Simulation summary

DD-PBE0 on HSE06 geometries run on C [Fd-3m, #227], chlorine on a lattice site (ClC), charge 0, spin 3/2, about C2v symmetry, nucleus: C with 4 C at 1.52 to 1.55 Å, 2.29 Å from the atom with the most spin, mean of 4 alike (remark: the ground state is unsure) finished: ¹³C Fermi contact term a = 11.7 MHz, dipolar part of the ¹³C hyperfine interaction, (A∥ − A_iso)/2 = 0.99 MHz, Voronoi spin population of the atom = 0.028 electrons